V2AlC MAX phase (P63/mmc), (11-20) surface, 4.3 Å film by PBEsol (remark: doubtful: the average over energy may be far from the value at the Fermi level itself, and can even change the other way) -> electronic density of states near the Fermi level (within about 0.2 eV) 0.509 states/eV per atom
HfZrNbTe6 (Cm) by PBE+D3(BJ) -> electronic density of states near the Fermi level (within about 0.2 eV) 0.533 states/eV per atom
ordered LiTa0.5Nb0.5O3 (R3), neutral Li-site vacancy (V_Li) (site 1 of 2), supercell size: 40 atoms by PBEsol -> total spin moment m_s of the cell 1 Bohr magnetons, maximum atom-resolved spin moment 0.113 Bohr magnetons
(100)-oriented TaWMo surface (Fmm2), thickness t = 7.9 Å by PBE -> electronic density of states near the Fermi level (within about 0.2 eV) 0.956 states/eV per atom
(11-20)-oriented TiSiC2 surface (P3m1), thickness t = 9.7 Å by MS2 -> computed direct gap E_g,dir 1.153 eV
(10-11)-oriented Na3As-type Na3Sb surface, thickness t = 8.3 Å by revTPSS -> electron affinity (EA) 2.23 eV [expt.: Na3Sb (P63/mmc): electron affinity 2.1 eV]
VReB4 (P-6m2), neutral B-site vacancy (v_B) (site 1 of 2), supercell size: 24 atoms by PBEsol -> electronic density of states near the Fermi level (within about 0.4 eV) 0.354 states/eV per atom
SnCa3Hf4O12 (Im-3) by HSE06@PBE -> computed electronic band gap 5.50 eV
ordered Si0.5Ge0.25Sn0.25 (P-4m2), biaxially strained by +2.4% in the (001) plane by r2SCAN+rVV10 -> computed energy separation between the highest filled and lowest empty states 0.183 eV
SiGe (Pmma) by LDA -> volume 21.1 A^3/atom
(100)-oriented ordered Zr0.5Ti0.5O2 surface (Pmma), thickness t = 3.9 Å by RPBE (remark: doubtful: it includes the strain energy of another functional's geometry) -> surface energy σ 0.44 J/m^2
(001)-oriented SeS surface (P4/mmm), thickness t = 16.5 Å by LDA -> electronic density of states near the Fermi level (within about 0.2 eV) 0.457 states/eV per atom
ordered Mg0.5Cd0.5In2O4 (F-43m), neutral O-site vacancy (V_O) (next to 1 Cd and 3 In), vs. pure elements, 28 atoms/cell by LDA (remark: doubtful: it includes the strain energy of another functional's geometry) -> formation energy 4.24 eV
α-Al2S3 (P61), Cl incorporated on the S sublattice (Cl_S) (site 2 of 3), site fraction 1/18 by PBE -> length of lattice vector a 6.621 angstrom, c 17.51 angstrom, mean distance between the dopant and its 3 nearest neighbours 2.656 angstrom, change in cell volume per atom 1.347 %
ordered SnPtS3.5Se0.5 (Cm), 2D slab, 1-layer-thick film by HSE06@PBE (remark: doubtful) -> electron affinity (EA) 4.47 eV
ordered PtS0.5Se1.5 (P2/m) by r2SCAN+D3(BJ) -> average interlayer distance d 5.269 angstrom
alpha′-Ag3In (Pm-3m), Pb incorporated on the Ag sublattice (Pb_Ag), site fraction 1/24 by PBEsol -> electronic density of states near the Fermi level (within about 0.4 eV) 0.294 states/eV per atom
low quartz (SiO2), (0001) surface, thickness t = 12.7 Å by r2SCAN -> surface energy σ 2.57 J/m^2 [expt.: SiO2 (quartz, P3121): mean surface energy 0.78 J/m² (powder)]
SnO (Pmn21), sheet, 1 layer by PBE+D3(BJ) -> average distance from each atom to its closest neighbor 2.148 angstrom, thickness excluding van der Waals radii 2.667 angstrom, length of lattice vector a 3.387 angstrom
(110)-oriented Nb2Cr2CN surface (P4mm), thickness t = 8.6 Å by r2SCAN (remark: doubtful) -> E_vac − E_F 4.15 eV
CdSe, (10-10) thin film, ca. 11 Å thick, outermost selenium exchanged for sulfur by WC -> VBM depth below vacuum 5.92 eV
ordered PtAl1.5Ga0.5 (Pn-3m) by r2SCAN -> computed electronic band gap 0.00 eV
ZrTe2 (P-3m1), 2D slab, 3 layers thick by PBE+D3(BJ) -> average distance from each atom to its closest neighbor 2.884 angstrom, thickness excluding van der Waals radii 16.81 angstrom, average interlayer distance d 6.569 angstrom
HgZnS2 (P3m1), Cl substituting for S (site 2 of 6), 1 in 18 by PBE -> computed energy separation between the highest filled and lowest empty states 0.000 eV